DFT results

Calculations on K2BaSiSe4 in I-42m with DFT-HSE06 yield a computed direct band gap of 3.421 eV. With r2SCAN-L, we obtain for Ba2SnTe3 in C2/c ((001) biaxial strain, ε = +1.5%) a computed E_gap of 1.9 eV. Calculations on Mo3Co3Ni2 in Pmm2 with AM05 yield a net magnetic moment μ of 0.5 μB/atom. With mBJ, we obtain for YGeTaO6 in P312 ((0001) biaxial strain, ε = -1%) (remark: doubtful) a conduction-band effective mass of 1.01 m0.